Computed values

Q: What does r²SCAN give for the (011) surface of CaNi5B2 (space group Immm) (no spin)?
A: The surface formation energy is 2.0 J/m².

Q: What does r²SCAN give for the (101) surface of Fe8Zn (space group I4/mmm)?
A: The surface formation energy is 2.3 J/m².

Q: What does r2SCAN+rVV10 give for the Na3AlP2 (121) surface (space group Ibam)?
A: The surface formation energy is 0.5 J/m².

Q: What does r²SCAN give for the (100) surface of AgAlSnS4 (space group P4122)?
A: The surface formation energy is 0.5 J/m².

Q: What does r²SCAN give for the Ac3VN5 (110) surface (space group I4/mcm)?
A: The surface formation energy is 1.1 J/m².

Q: What does r2SCAN+rVV10 give for the orthorhombic La2Ti2O7 (010) surface (space group Cmc21)?
A: The surface formation energy is 0.9 J/m².

Q: What does r²SCAN give for the La2Ga4O9 (021) surface (space group Pbam) (remark: perhaps lowered by a distortion)?
A: The surface formation energy is 1.0 J/m².

Task: estimate the r²SCAN result for the (10-12) surface of Sc5Pd3 (space group P63/mcm).
Answer: surface formation energy 1.2 J/m²

Q: What does r2SCAN+rVV10 give for the BiSc8S4 (310) surface (space group I4/m) (remark: perhaps lowered by a distortion)?
A: The surface formation energy is 1.1 J/m².

Q: What does r²SCAN give for the Cu9Au5 (01-15) surface (space group R-3m) (remark: perhaps lowered by a distortion)?
A: The surface formation energy is 1.1 J/m².

Task: estimate the r²SCAN result for the Hf2IrN2 (110) surface (space group I4/mmm).
Answer: surface formation energy 1.7 J/m²

Q: What does r²SCAN give for the Y2Ir2Ga (103) surface (space group Immm)?
A: The surface formation energy is 1.5 J/m².

Q: What does r²SCAN give for the NbMn (110) surface (space group Pm-3m) (spin-paired calculation)?
A: The surface formation energy is 3.0 J/m².

Q: What does r2SCAN+rVV10 give for the SrPdIn (100) surface (space group Pnma)?
A: The surface formation energy is 1.0 J/m².

Task: estimate the r²SCAN result for the RuCu2Zn5 (321) surface (space group I4/mmm).
Answer: surface formation energy 1.4 J/m²

Task: estimate the r²SCAN result for the Ta8B11 (151) surface (space group Cmcm).
Answer: surface formation energy 2.8 J/m²

Q: What does r2SCAN+U give for the Mg24Ni7VO32 (100) surface (space group Pm-3m)?
A: The surface formation energy is 1.1 J/m².

Q: What does r²SCAN give for the Hf2N (01-13) surface (space group P-3m1)?
A: The surface formation energy is 2.4 J/m².

Q: What does r²SCAN give for the (102) surface of BaCdO2 (space group Pnma)?
A: The surface formation energy is 0.8 J/m².

Task: estimate the r²SCAN result for the Y4N3 (0001) surface (space group R-3m).
Answer: surface formation energy 1.3 J/m²

Task: estimate the r²SCAN result for the NdTh2N3 (102) surface (space group Fddd).
Answer: surface formation energy 1.3 J/m²

Task: estimate the r²SCAN result for the Pb2O3 (100) surface (space group P21/c).
Answer: surface formation energy 0.4 J/m²

Q: What does r²SCAN give for the LiLa12Ag3Ge4S28 (01-12) surface (space group P3) (remark: may be polar)?
A: The surface formation energy is 0.7 J/m².

Q: What does r²SCAN give for the Mn3Fe9Co (013) surface (space group P1)?
A: The surface formation energy is 2.4 J/m².

Task: estimate the r²SCAN result for the ZrTi2O6 (1-13) surface (space group P1).
Answer: surface formation energy 1.2 J/m²

Q: What does r²SCAN give for the GdMg2Cu (001) surface (space group Cmcm)?
A: The surface formation energy is 1.1 J/m².

Task: estimate the r²SCAN result for the Ag16Cd8Si7CS32 (100) surface (space group Cm).
Answer: surface formation energy 0.2 J/m²

Task: estimate the r²SCAN result for the HfZr2O (113) surface (space group Pnna).
Answer: surface formation energy 1.9 J/m²

Q: What does r²SCAN give for the (210) surface of Ba24CrZr5O36 (space group P-1)?
A: The surface formation energy is 0.7 J/m².

Q: What does r²SCAN give for the Y6Bi17NbO36 (11-1) surface (space group P1) (remark: perhaps lowered by a distortion)?
A: The surface formation energy is 0.6 J/m².

Task: estimate the r2SCAN+rVV10 result for the MgB2C2 (010) surface (space group Pnnm).
Answer: surface formation energy 1.7 J/m²

Task: estimate the r2SCAN+rVV10 result for the Li2Pb2S3 (110) surface (space group C2/m).
Answer: surface formation energy 0.5 J/m²